DFT results

scalar-relativistic PBE0 predicts that the Ar–Pb pair (neutral atoms, isolated) (zero of energy at infinitely separated atoms, lowest electronic state obtained) (remark: not checked against measurements; lacks spin-orbit coupling, which matters here) has an interaction energy at a separation of 2.8 Å of 0.124 eV and an interaction energy at a separation of 3 Å of 0.019 eV.
ωB97M-V/SMD//B3LYP-D4 gives the aqueous cleavage of the Si-Si bond of SiH2-Si on an edge of a ten-atom cage cut from silicon and capped with H, as on a (100) face (a cluster model of silicon) by HF2⁻ (3 further explicit waters, etchant at 1 mol/L, associative path) (remark: this method missed its lab check; no saddle was found, so a constrained structure stands in for it) an E_el(TS2, Si–Si breaking) − E_el(separated reactants) of 38.6 kJ/mol.
rev-vdW-DF2//r2SCAN+rVV10 gives the etch step (*Ge)2(*GeH)Si(OH) + HBr(g) → (*Ge)2(*GeH)SiBr + H2O(g) (HBr replacing OH) on OH/H-terminated Si₀.₅Ge₀.₅(100) (OH on Si and H on Ge in each dimer, alternating sides of the row) (attack on the 1.66 Å bond of the Si with pre-reaction bonds to O (1.66 Å) and Ge (2.39, 2.39, 2.46 Å), in a cell of 1.22 nm²) (remark: r2SCAN+rVV10 missed its lab check on barriers; one random arrangement of the alloy) an activation energy from the adsorbed state of 0.54 eV, an E(TS) − E(separated reactants) of 0.10 eV and an activation energy of the reverse reaction starting from the adsorbed products of 0.84 eV.
DFT-r2SCAN predicts that S solute at the Σ7(21-30)[0001] STGB in hcp Ru (one impurity atom per 0.61 nm²) (remark: this method missed its lab check) has a solute binding energy at the most stable site relative to a substitutional site in bulk Ru, negative if bound of -2.45 eV.